Calculated properties

When the (001) surface of Ba2Ti5O9 (P4/mmm) is calculated with r2SCAN, the r2SCAN molecular adsorption energy of H₂ is -0.09 eV. When a PrEuRuH₆(1 1 1) slab (No. 216) is calculated with r2SCAN, the r2SCAN molecular adsorption energy of H₂ is -0.11 eV.